Computed values

Nb3Fe8Zn (#156) was studied in PET-OMat-S (machine-learned potential) (remark: not the ground state; without LO-TO splitting), where its top zone-centre optical mode equals 355 cm-1.

Within PET-OMAD-S (machine-learned potential), GeIn2S4 (I-4m2) (remark: without LO-TO splitting) is found to have a top zone-centre optical mode of 308 cm-1.

Within rev-vdW-DF2, a sheet of AlSe (+2% biaxial strain in its plane) (remark: without LO-TO splitting) is found to have a top zone-centre optical mode of 446 cm-1.

Within PET-OMat-S (machine-learned potential), Co2PdSi2 (#156) (remark: without LO-TO splitting) is found to have a top zone-centre optical mode of 383 cm-1.

Within SevenNet-0 (machine-learned potential), LiNi2 (Fd-3m) (remark: without LO-TO splitting) is found to have a top zone-centre optical mode of 368 cm-1.

TaCo4Cu (#216) was studied in PBEsol (remark: without LO-TO splitting), where its top zone-centre optical mode equals 431 cm-1.

Ba2PtCuSb2 (#187) was studied in MACE-MPA-0 (machine-learned potential) (remark: without LO-TO splitting), where its top zone-centre optical mode equals 156 cm-1.

Within PET-OMat-S (machine-learned potential), Ag2CuSnS4 (#121) (remark: without LO-TO splitting) is found to have a top zone-centre optical mode of 298 cm-1.

TaPt6Ge (#123) was studied in PET-MAD-S 1.6 (machine-learned potential) (remark: without LO-TO splitting), where its top zone-centre optical mode equals 171 cm-1.

Within rVV10, C10H2I2O2S2 (#15) (remark: without LO-TO splitting) is found to have a top zone-centre optical mode of 3125 cm-1.

SrHfSn2O6 (#216) was studied in MACE-MPA-0 (machine-learned potential) (remark: without LO-TO splitting), where its top zone-centre optical mode equals 788 cm-1.

HfZr4C4P (#139) was studied in SevenNet-l3i5 (machine-learned potential) (remark: without LO-TO splitting), where its top zone-centre optical mode equals 605 cm-1.

Sc5Au3 (#123) was studied in HSE06 (remark: without LO-TO splitting), where its top zone-centre optical mode equals 233 cm-1.

Within PET-OMAD-S (machine-learned potential), AgInSn (R3m) (remark: doubtful: it relaxed to a cell whose proportions differ from the given one's by over 8%; without LO-TO splitting) is found to have a top zone-centre optical mode of 127 cm-1.

Within MACE-MPA-0 (machine-learned potential), Y3CoTe (#11) (remark: without LO-TO splitting) is found to have a top zone-centre optical mode of 158 cm-1.

In2Al3PAs4 (#44) (+1% biaxial strain in the (001) plane) was studied in PBEsol (remark: without LO-TO splitting), where its top zone-centre optical mode equals 385 cm-1.